DFT results

a 3-layer MoSe$_2$ nanosheet with AbA CaC AbA interlayer registry (notation starts at the bottom, capitals mark anions, charge added by symmetric dual gating, carriers thermalized at 300 K, structure kept fixed) was studied in rev-vdW-DF2 (remark: not checked against measurements), where its proportion of carriers residing in layer 1 from the bottom for a total sheet electron density of 1×10¹³ cm⁻² equals 0.24, its proportion of carriers residing in layer 2 from the bottom for a total sheet electron density of 1×10¹³ cm⁻² equals 0.52, its proportion of carriers residing in layer 3 from the bottom for a total sheet electron density of 1×10¹³ cm⁻² equals 0.24, its proportion of carriers residing in layer 1 from the bottom for a total sheet electron density of 3×10¹³ cm⁻² equals 0.26, its proportion of carriers residing in layer 2 from the bottom for a total sheet electron density of 3×10¹³ cm⁻² equals 0.47 and its proportion of carriers residing in layer 3 from the bottom for a total sheet electron density of 3×10¹³ cm⁻² equals 0.26.